DFT-r2SCAN run on N at the Σ7 (321)[-111] symmetric tilt grain boundary in bcc W, most stable interstitial site, one solute atom per 0.94 nm² (remark: this method missed its lab check) finished: E_seg vs. interstitial solute in bulk W (E_seg < 0: segregation favored) = -2.30 eV